| Compound | Symmetry | Case | Functional | Remark | Surface formation energy [J/m²] |
|---|---|---|---|---|---|
| Al2Nb3C(001) surface | No. 213 | 8.8 Å film | PBEsol | - | 2.88 |
| Zn4HgSeTe4(010) surface | No. 8 | 6.4 Å film | PBEsol | - | 0.31 |
| Co6Ti7(10-11) surface | No. 166 | 12.5 Å film | HSE06 | doubtful: it includes the strain energy of another functional's geometry | 2.57 |
| BiBaBO4(001) surface | No. 12 | 12.8 Å film | r2SCAN | - | 0.26 |
| LiScIrSb | F-43m | (110) surface, 6.8 Å film | PBEsol | - | 1.26 |
| quaternary Heusler SnCoRhMn(110) surface | - | 6.4 Å film | r2SCAN | doubtful | 1.68 |
| NbRuO4(110) surface | No. 109 | 9.6 Å film | HSE06 | doubtful: it includes the strain energy of another functional's geometry | 1.21 |
| Pt4In | Imma | (001) surface, 13.9 Å film | rev-vdW-DF2 | doubtful: it includes the strain energy of another functional's geometry | 1.99 |
| Ti5Te4 | I4/m | (101) surface, 6.9 Å film | r2SCAN | - | 1.15 |
| Ca3Co4Ga2 | C2/m | (010) surface, 4.1 Å film | r2SCAN | doubtful: it includes the strain energy of another functional's geometry | 1.07 |
| CaTiF6 | Fm-3m | (001) surface, 8.2 Å film | PET-MAD-S 1.6 (machine-learned potential) | - | 0.33 |
| Ga2Co2Sr(100) surface | No. 129 | 6.2 Å film | PBEsol | - | 1.24 |
| CoRu2Sc3(010) surface | No. 65 | 19.9 Å film | SevenNet-0 (machine-learned potential) | - | 1.63 |
| Ga2Au2Y(100) surface | No. 139 | 4.0 Å film | HSE06 | doubtful: it includes the strain energy of another functional's geometry | 1.12 |
| Ba2CaS3 | Immm | (100) surface, 8.6 Å film | HSE06 | - | 0.71 |
| PtCo2(001) surface | No. 141 | 16.4 Å film | MEAM (force field) | - | 2.47 |
| ZnCdMg2O4(010) surface | No. 8 | 5.0 Å film | HSE06 | - | 1.12 |
| TlAgI2(100) surface | No. 140 | 8.2 Å film | PBEsol | - | 0.13 |
| Ni2YMgSi2(11-20) surface | No. 164 | 6.0 Å film | MACE-MPA-0 (machine-learned potential) | - | 1.41 |
| Al3CuPt4(100) surface | No. 69 | 9.9 Å film | SG4 | doubtful: it includes the strain energy of another functional's geometry | 2.02 |
| SrPt2ZnGe | I-4m2 | (100) surface, 10.8 Å film | r2SCAN | - | 1.02 |
| Sc4BBrCl4 | C2/m | (010) surface, 3.6 Å film | HSE06 | doubtful: it includes the strain energy of another functional's geometry | 0.70 |
| ZnHg2Cd2Te5(100) surface | No. 119 | 6.8 Å film | HSE06 | - | 0.22 |
| Rb2PdO2 | Immm | (010) surface, 12.3 Å film | SevenNet-0 (machine-learned potential) | - | 0.53 |
| Ag2AuPt(11-20) surface | No. 166 | 7.0 Å film | EAM (force field) | - | 1.44 |
| AlLaGe2(001) surface | No. 63 | 11.8 Å film | r2SCAN | - | 0.55 |
| LaYIrGa | Amm2 | (010) surface, 6.2 Å film | PBEsol | - | 1.09 |
| PtCo(001) surface | No. 129 | 14.4 Å film | PET-OMat-S (machine-learned potential) | - | 1.85 |
| Y2PtTe | R3m | (11-20) surface, 12.4 Å film | HSE06 | doubtful: it includes the strain energy of another functional's geometry | 0.99 |
| In3CuSr(100) surface | No. 107 | 6.7 Å film | r2SCAN+SOC | doubtful: it includes the strain energy of another functional's geometry | 0.78 |
| Cu8Al | I4/mmm | (100) surface, 7.6 Å film | r2SCAN+D3(BJ)-ATM | - | 2.04 |
| orthorhombic PtGe(110) surface | - | 9.4 Å film | MS0 | doubtful: it includes the strain energy of another functional's geometry | 1.43 |